Computed values

Formula, Case, Theory, Remark, Result
"Zn-doped SiGe (F-43m, 6.25% of Ge sites substituted, 1.5×10²¹ cm⁻³)", "ordered alloy supercell, periodic charge-neutral doping, pristine r2SCAN lattice constants, SOC not included", HSE06 on r²SCAN geometries, this method missed its lab check, optical effective mass (undoped host with as many holes in rigid bands) 0.388 m_e; unscreened plasma energy (undoped host with as many holes in rigid bands) 3.23 eV
"Si-doped AlAs (F-43m, 6.25% of Al sites substituted, 1.4×10²¹ cm⁻³)", "neutral dopants on a regular lattice, r2SCAN cell of the dopant-free crystal, SOC off", LAK on r²SCAN geometries, the same calculation in HSE06 missed its lab check, optical effective mass (undoped host with as many electrons in rigid bands) 0.461 m_e; unscreened plasma energy (undoped host with as many electrons in rigid bands) 2.02 eV
"3C-SiC:B (F-43m, 1.56% of Si sites, [B] = 7.6×10²⁰ cm⁻³)", "neutral dopants on a regular lattice, r2SCAN cell of the dopant-free crystal, SOC off", HSE06 on r²SCAN geometries, this method missed its lab check, optical effective mass (undoped host with as many holes in rigid bands) 0.665 m_e; unscreened plasma energy (undoped host with as many holes in rigid bands) 1.25 eV
cubic BN (F-43m) with Ge on 1.56% of the B sites (1.3×10²¹ cm⁻³), "periodic array of neutral dopants, at the undoped r2SCAN lattice, no spin-orbit coupling", LAK on r²SCAN geometries, the same calculation in HSE06 missed its lab check, optical effective mass (undoped host with as many electrons in rigid bands) 0.426 m_e; unscreened plasma energy (undoped host with as many electrons in rigid bands) 2.07 eV
"Ge-doped BAs (F-43m, 6.25% of As sites substituted, 2.3×10²¹ cm⁻³)", "neutral dopants on a regular lattice, r2SCAN cell of the dopant-free crystal, SOC off", DFT-r2SCAN, the same calculation in HSE06 missed its lab check, optical effective mass (undoped host with as many holes in rigid bands) 0.379 m_e; unscreened plasma energy (undoped host with as many holes in rigid bands) 2.88 eV
AlSb (F-43m) with Te on 6.25% of the Sb sites (1.1×10²¹ cm⁻³), "periodic array of neutral dopants, at the undoped r2SCAN+rVV10 lattice, no spin-orbit coupling", LAK on r²SCAN geometries, the same calculation in HSE06 missed its lab check, optical effective mass (undoped host with as many electrons in rigid bands) 0.413 m_e; unscreened plasma energy (undoped host with as many electrons in rigid bands) 1.89 eV
"InAlP₂, P-4m2 phase, with 3.12% of P replaced by S (6.8 × 10^20 cm^-3)", "ordered alloy supercell, periodic charge-neutral doping, pristine r2SCAN lattice constants, SOC not included", HSE06 on r²SCAN geometries, this method missed its lab check, optical effective mass (undoped host with as many electrons in rigid bands) 0.430 m_e; unscreened plasma energy (undoped host with as many electrons in rigid bands) 1.48 eV
AlAs (F-43m) with Se on 3.12% of the As sites (6.8×10²⁰ cm⁻³), "periodic array of neutral dopants, at the undoped r2SCAN lattice, no spin-orbit coupling", HSE06 on r²SCAN geometries, this method missed its lab check, optical effective mass (undoped host with as many electrons in rigid bands) 0.398 m_e; unscreened plasma energy (undoped host with as many electrons in rigid bands) 1.54 eV
"Si-substituted InAlP₂ (P-4m2, 12.5% of the Al sublattice, dopant concentration 1.4×10²¹ cm⁻³)", "ordered alloy supercell, periodic charge-neutral doping, pristine r2SCAN lattice constants, SOC not included", LAK on r²SCAN geometries, the same calculation in HSE06 missed its lab check, optical effective mass (undoped host with as many electrons in rigid bands) 0.489 m_e; unscreened plasma energy (undoped host with as many electrons in rigid bands) 1.96 eV
2H-MoSe2 (P63/mmc) with Sb on 6.25% of the Se sites (2.0×10²¹ cm⁻³), "bulk layered crystal, periodic array of neutral dopants, at the undoped r2SCAN+rVV10 lattice, no spin-orbit coupling", LAK on r²SCAN+rVV10 geometries, the same calculation in HSE06 missed its lab check, optical effective mass (undoped host with as many holes in rigid bands) 1.05 m_e; unscreened plasma energy (undoped host with as many holes in rigid bands) 1.63 eV
"Si-substituted InAlP₂ (P-4m2, 12.5% of the In sublattice, dopant concentration 1.4×10²¹ cm⁻³)", "ordered alloy supercell, periodic charge-neutral doping, pristine r2SCAN lattice constants, SOC not included", TASK on r²SCAN geometries, the same calculation in HSE06 missed its lab check; the sampled k-points may miss some valleys, optical effective mass (undoped host with as many electrons in jellium) 0.455 m_e; unscreened plasma energy (undoped host with as many electrons in jellium) 2.03 eV
"Be-doped BP (F-43m, 6.25% of B sites substituted, 2.7×10²¹ cm⁻³)", "neutral dopants on a regular lattice, r2SCAN cell of the dopant-free crystal, SOC off", DFT-r2SCAN, the same calculation in HSE06 missed its lab check, optical effective mass (undoped host with as many holes in rigid bands) 0.446 m_e; unscreened plasma energy (undoped host with as many holes in rigid bands) 2.88 eV
Si₃Ge in the P-4m2 structure with 6.25% substitution of Ge by Zn (7.5×10²⁰ cm⁻³), "ordered alloy supercell, periodic charge-neutral doping, pristine r2SCAN lattice constants, SOC not included", HSE06 on r²SCAN geometries, this method missed its lab check, optical effective mass (undoped host with as many holes in rigid bands) 0.375 m_e; unscreened plasma energy (undoped host with as many holes in rigid bands) 2.36 eV
F-43m BAs containing 5.7×10²⁰ cm⁻³ of Ge_B defects (1.56% of B sites), "neutral dopants on a regular lattice, r2SCAN cell of the dopant-free crystal, SOC off", HSE06 on r²SCAN geometries, this method missed its lab check, optical effective mass (undoped host with as many electrons in rigid bands) 0.325 m_e; unscreened plasma energy (undoped host with as many electrons in rigid bands) 1.56 eV
"Te-doped AlAs (F-43m, 6.25% of As sites substituted, 1.4×10²¹ cm⁻³)", "neutral dopants on a regular lattice, r2SCAN cell of the dopant-free crystal, SOC off", TASK on r²SCAN geometries, the same calculation in HSE06 missed its lab check, optical effective mass (undoped host with as many electrons in rigid bands) 0.421 m_e; unscreened plasma energy (undoped host with as many electrons in rigid bands) 2.11 eV
"tin-doped cubic BN (space group F-43m), 3.12% B-site substitution, 2.7×10²¹ cm⁻³", "neutral dopants on a regular lattice, r2SCAN cell of the dopant-free crystal, SOC off", TASK on r²SCAN geometries, the same calculation in HSE06 missed its lab check, optical effective mass (undoped host with as many electrons in rigid bands) 0.420 m_e; unscreened plasma energy (undoped host with as many electrons in rigid bands) 2.95 eV